## Ba$_3$Ga$_3$Si$_2$AsO$_{14}$ [P321]
r2SCAN meta-GGA results
largest coupling of a longitudinal thickness vibration: 1.4 %
largest longitudinal piezoelectric strain coefficient: 5.3 pC/N
largest longitudinal piezoelectric stress coefficient: 0.47 C/m²
largest transverse coefficient e31,f of a clamped film: 0.69 C/m²
largest longitudinal piezoelectric voltage coefficient: 56.6 mV m/N
largest harvesting figure e31,f²/ε: 5.4 GPa

## Rb6HgSe4 [P63mc]
r²SCAN+rVV10 results
largest coupling of a longitudinal thickness vibration: 10.6 %
largest longitudinal piezoelectric strain coefficient: 42.5 pC/N
largest longitudinal piezoelectric stress coefficient: 0.41 C/m²
largest transverse coefficient e31,f of a clamped film: 0.45 C/m²
largest longitudinal piezoelectric voltage coefficient: 466.2 mV m/N
largest harvesting figure e31,f²/ε: 2.7 GPa

## LiMgZn$_3$P$_3$ [Cm]
r²SCAN+rVV10 results
largest coupling of a longitudinal thickness vibration: 6.6 %
largest longitudinal piezoelectric strain coefficient: 11.8 pC/N
largest longitudinal piezoelectric stress coefficient: 1.16 C/m²
largest longitudinal piezoelectric voltage coefficient: 72.8 mV m/N
hydrostatic piezoelectric coefficient: 1.1 pC/N
largest piezoelectric shear coefficient: 20.0 pC/N

## Pr$_2$O$_2$Se [Amm2]
r2SCAN meta-GGA results
largest coupling of a longitudinal thickness vibration: 0.2 %
largest longitudinal piezoelectric stress coefficient: 0.21 C/m²
largest transverse coefficient e31,f of a clamped film: 0.87 C/m²
hydrostatic piezoelectric coefficient: 1.2 pC/N
least principal strain coefficient in a field along the polar axis: 0.1 pC/N

## NaOH [Imm2]
r2SCAN meta-GGA results
largest coupling of a longitudinal thickness vibration: 21.0 %
largest longitudinal piezoelectric stress coefficient: 1.26 C/m²
largest coupling of a shear thickness vibration: 86.1 %

## MgCO$_3$ [R32]
r2SCAN meta-GGA results
largest coupling of a longitudinal thickness vibration: 0.7 %
largest longitudinal piezoelectric strain coefficient: 2.2 pC/N
largest longitudinal piezoelectric stress coefficient: 0.33 C/m²
largest longitudinal piezoelectric voltage coefficient: 31.3 mV m/N
hydrostatic piezoelectric coefficient: 0.0 pC/N
largest piezoelectric shear coefficient: 4.5 pC/N

## KIO$_3$ [Pc]
r2SCAN meta-GGA results
largest coupling of a longitudinal thickness vibration: 25.7 %
largest longitudinal piezoelectric strain coefficient: 24.7 pC/N
largest longitudinal piezoelectric stress coefficient: 0.98 C/m²
largest transverse coefficient e31,f of a clamped film: 0.25 C/m²
largest longitudinal piezoelectric voltage coefficient: 280.3 mV m/N
largest harvesting figure e31,f²/ε: 0.7 GPa

## lithium niobate-type MgTiO$_3$
r2SCAN meta-GGA results
largest coupling of a longitudinal thickness vibration: 14.6 %
largest longitudinal piezoelectric strain coefficient: 18.7 pC/N
largest longitudinal piezoelectric stress coefficient: 2.87 C/m²
largest transverse coefficient e31,f of a clamped film: 2.28 C/m²
largest longitudinal piezoelectric voltage coefficient: 73.5 mV m/N
largest harvesting figure e31,f²/ε: 22.0 GPa

## CsIO3 [R3m]
r2SCAN meta-GGA results
largest coupling of a longitudinal thickness vibration: 20.6 %
largest longitudinal piezoelectric strain coefficient: 24.3 pC/N
largest longitudinal piezoelectric stress coefficient: 0.73 C/m²
largest longitudinal piezoelectric voltage coefficient: 331.4 mV m/N
hydrostatic piezoelectric coefficient: 19.7 pC/N
largest piezoelectric shear coefficient: 44.0 pC/N

## KTaP$_2$O$_6$(P$_2$O$_7$) [P2$_1$2$_1$2$_1$]
r2SCAN meta-GGA results
largest coupling of a longitudinal thickness vibration: 0.1 %
largest longitudinal piezoelectric strain coefficient: 0.6 pC/N
largest longitudinal piezoelectric stress coefficient: 0.05 C/m²
largest transverse coefficient e31,f of a clamped film: 0.07 C/m²
largest longitudinal piezoelectric voltage coefficient: 8.5 mV m/N
largest harvesting figure e31,f²/ε: 0.1 GPa

## Na$_3$VO$_4$ [Pmn2$_1$]
r2SCAN meta-GGA results
largest coupling of a longitudinal thickness vibration: 12.7 %
largest longitudinal piezoelectric strain coefficient: 22.0 pC/N
largest longitudinal piezoelectric stress coefficient: 0.65 C/m²
largest transverse coefficient e31,f of a clamped film: 0.74 C/m²
largest longitudinal piezoelectric voltage coefficient: 328.5 mV m/N
largest harvesting figure e31,f²/ε: 10.3 GPa

## K$_2$W$_4$O$_{13}$ [C2]
r2SCAN meta-GGA results
largest coupling of a longitudinal thickness vibration: 48.7 %
largest longitudinal piezoelectric strain coefficient: 33.5 pC/N
largest longitudinal piezoelectric stress coefficient: 4.40 C/m²
largest transverse coefficient e31,f of a clamped film: 1.76 C/m²
largest longitudinal piezoelectric voltage coefficient: 120.9 mV m/N
largest harvesting figure e31,f²/ε: 12.8 GPa

## ZnCN2 [I-42d]
r²SCAN+rVV10 results
largest coupling of a longitudinal thickness vibration: 0.7 %
largest longitudinal piezoelectric strain coefficient: 5.2 pC/N
largest longitudinal piezoelectric stress coefficient: 0.26 C/m²
largest transverse coefficient e31,f of a clamped film: 0.40 C/m²
largest longitudinal piezoelectric voltage coefficient: 84.1 mV m/N
largest harvesting figure e31,f²/ε: 2.1 GPa

## LiY$_3$SiS$_7$ [P6$_3$]
r²SCAN+rVV10 results
largest coupling of a longitudinal thickness vibration: 24.4 %
largest longitudinal piezoelectric strain coefficient: 61.5 pC/N
largest longitudinal piezoelectric stress coefficient: 2.12 C/m²
largest transverse coefficient e31,f of a clamped film: 2.04 C/m²
largest longitudinal piezoelectric voltage coefficient: 191.2 mV m/N
largest harvesting figure e31,f²/ε: 18.0 GPa

## Ca$_2$MgN$_2$ [Cmc2$_1$]
r²SCAN+rVV10 results
largest coupling of a longitudinal thickness vibration: 1.5 %
largest longitudinal piezoelectric strain coefficient: 5.5 pC/N
largest longitudinal piezoelectric stress coefficient: 0.55 C/m²
largest transverse coefficient e31,f of a clamped film: 0.55 C/m²
largest longitudinal piezoelectric voltage coefficient: 39.0 mV m/N
largest harvesting figure e31,f²/ε: 1.9 GPa

## K$_2$BiCuCl$_6$ [R3]
r²SCAN+rVV10 results
largest coupling of a longitudinal thickness vibration: 30.8 %
largest longitudinal piezoelectric stress coefficient: 0.63 C/m²

## Na$_2$MgSiS$_4$ [I$\bar{4}$]
r2SCAN meta-GGA results
largest coupling of a longitudinal thickness vibration: 7.3 %
largest longitudinal piezoelectric stress coefficient: 0.56 C/m²
largest transverse coefficient e31,f of a clamped film: 1.41 C/m²
largest harvesting figure e31,f²/ε: 19.7 GPa
hydrostatic piezoelectric coefficient: 0.0 pC/N
largest coupling of a shear thickness vibration: 38.1 %

## Ba$_3$Ti$_3$O$_6$(BO$_3$)$_2$ [P31m]
r2SCAN meta-GGA results
largest coupling of a longitudinal thickness vibration: 37.0 %
largest longitudinal piezoelectric strain coefficient: 47.2 pC/N
largest longitudinal piezoelectric stress coefficient: 3.75 C/m²
largest transverse coefficient e31,f of a clamped film: 2.57 C/m²
largest longitudinal piezoelectric voltage coefficient: 128.0 mV m/N
largest harvesting figure e31,f²/ε: 20.5 GPa

## NaTaO$_3$ [R3c]
r2SCAN meta-GGA results
largest coupling of a longitudinal thickness vibration: 10.7 %
largest longitudinal piezoelectric strain coefficient: 25.1 pC/N
largest longitudinal piezoelectric stress coefficient: 5.04 C/m²
largest transverse coefficient e31,f of a clamped film: 3.52 C/m²
largest longitudinal piezoelectric voltage coefficient: 26.5 mV m/N
largest harvesting figure e31,f²/ε: 14.5 GPa

## Ag$_2$CdI$_4$ [I$\bar{4}$2m]
r²SCAN+rVV10 results
largest coupling of a longitudinal thickness vibration: 3.8 %
largest longitudinal piezoelectric strain coefficient: 16.5 pC/N
largest longitudinal piezoelectric stress coefficient: 0.25 C/m²
largest transverse coefficient e31,f of a clamped film: 0.25 C/m²
largest longitudinal piezoelectric voltage coefficient: 261.8 mV m/N
largest harvesting figure e31,f²/ε: 1.0 GPa

## TlHClF [Ima2]
r2SCAN meta-GGA results
largest coupling of a longitudinal thickness vibration: 16.7 %
largest longitudinal piezoelectric stress coefficient: 0.57 C/m²
hydrostatic piezoelectric coefficient: 32.8 pC/N
least principal strain coefficient in a field along the polar axis: 3.9 pC/N

## K$_4$AgCl$_5$ [I4]
r²SCAN+rVV10 results
largest coupling of a longitudinal thickness vibration: 4.8 %
largest longitudinal piezoelectric strain coefficient: 7.7 pC/N
largest longitudinal piezoelectric stress coefficient: 0.36 C/m²
largest longitudinal piezoelectric voltage coefficient: 135.6 mV m/N
hydrostatic piezoelectric coefficient: 7.2 pC/N
largest piezoelectric shear coefficient: 7.4 pC/N

## LiCl [P6$_3$mc]
r2SCAN meta-GGA results
largest coupling of a longitudinal thickness vibration: 8.2 %
largest longitudinal piezoelectric strain coefficient: 18.2 pC/N
largest longitudinal piezoelectric stress coefficient: 0.38 C/m²
largest transverse coefficient e31,f of a clamped film: 0.36 C/m²
largest longitudinal piezoelectric voltage coefficient: 354.1 mV m/N
largest harvesting figure e31,f²/ε: 2.9 GPa

## SrZnF$_4$ [Cmc2$_1$]
r2SCAN meta-GGA results
largest coupling of a longitudinal thickness vibration: 2.7 %
largest longitudinal piezoelectric strain coefficient: 14.1 pC/N
largest longitudinal piezoelectric stress coefficient: 0.55 C/m²
largest transverse coefficient e31,f of a clamped film: 1.07 C/m²
largest longitudinal piezoelectric voltage coefficient: 99.8 mV m/N
largest harvesting figure e31,f²/ε: 9.3 GPa

## CaNbO$_3$(OH) [Pc]
r2SCAN meta-GGA results
largest coupling of a longitudinal thickness vibration: 18.8 %
largest longitudinal piezoelectric strain coefficient: 28.6 pC/N
largest longitudinal piezoelectric stress coefficient: 3.84 C/m²
largest transverse coefficient e31,f of a clamped film: 3.25 C/m²
largest longitudinal piezoelectric voltage coefficient: 99.4 mV m/N
largest harvesting figure e31,f²/ε: 29.0 GPa

## RbVB$_2$O$_6$ [Pna2$_1$]
r2SCAN meta-GGA results
largest coupling of a longitudinal thickness vibration: 2.8 %
largest longitudinal piezoelectric strain coefficient: 9.4 pC/N
largest longitudinal piezoelectric stress coefficient: 0.41 C/m²
largest transverse coefficient e31,f of a clamped film: 0.50 C/m²
largest longitudinal piezoelectric voltage coefficient: 90.0 mV m/N
largest harvesting figure e31,f²/ε: 2.4 GPa

## Na$_2$Li$_4$Br$_3$Cl$_3$ [Cm]
r2SCAN meta-GGA results
largest coupling of a longitudinal thickness vibration: 25.3 %
largest longitudinal piezoelectric strain coefficient: 89.1 pC/N
largest longitudinal piezoelectric stress coefficient: 0.57 C/m²
largest transverse coefficient e31,f of a clamped film: 0.71 C/m²
largest longitudinal piezoelectric voltage coefficient: 791.5 mV m/N
largest harvesting figure e31,f²/ε: 8.1 GPa

## SmSiBO$_5$ [P3$_1$]
r2SCAN meta-GGA results
largest coupling of a longitudinal thickness vibration: 0.3 %
largest longitudinal piezoelectric strain coefficient: 1.5 pC/N
largest longitudinal piezoelectric stress coefficient: 0.28 C/m²
largest transverse coefficient e31,f of a clamped film: 0.37 C/m²
largest longitudinal piezoelectric voltage coefficient: 18.1 mV m/N
largest harvesting figure e31,f²/ε: 1.6 GPa

## Li$_2$HF [Pmc2$_1$]
r2SCAN meta-GGA results
largest coupling of a longitudinal thickness vibration: 29.1 %
largest longitudinal piezoelectric strain coefficient: 45.3 pC/N
largest longitudinal piezoelectric stress coefficient: 0.99 C/m²
largest transverse coefficient e31,f of a clamped film: 1.07 C/m²
largest longitudinal piezoelectric voltage coefficient: 395.9 mV m/N
largest harvesting figure e31,f²/ε: 15.2 GPa

## alpha-BiB$_3$O$_6$
r2SCAN meta-GGA results
largest coupling of a longitudinal thickness vibration: 21.6 %
largest longitudinal piezoelectric strain coefficient: 39.2 pC/N
largest longitudinal piezoelectric stress coefficient: 1.12 C/m²
largest transverse coefficient e31,f of a clamped film: 0.94 C/m²
largest longitudinal piezoelectric voltage coefficient: 560.2 mV m/N
largest harvesting figure e31,f²/ε: 10.9 GPa

## ordered Zr$_{0.5}$Ti$_{0.5}$O$_2$ [P2$_1$2$_1$2]
r2SCAN meta-GGA results
largest coupling of a longitudinal thickness vibration: 0.0 %
largest longitudinal piezoelectric strain coefficient: 0.6 pC/N
largest longitudinal piezoelectric stress coefficient: 0.01 C/m²
largest transverse coefficient e31,f of a clamped film: 0.65 C/m²
largest longitudinal piezoelectric voltage coefficient: 1.0 mV m/N
largest harvesting figure e31,f²/ε: 1.8 GPa

## Ba3CaOCl6 [P63mc]
r²SCAN+rVV10 results
largest coupling of a longitudinal thickness vibration: 2.7 %
largest longitudinal piezoelectric strain coefficient: 10.9 pC/N
largest longitudinal piezoelectric stress coefficient: 0.29 C/m²
largest transverse coefficient e31,f of a clamped film: 0.21 C/m²
largest longitudinal piezoelectric voltage coefficient: 156.6 mV m/N
largest harvesting figure e31,f²/ε: 0.6 GPa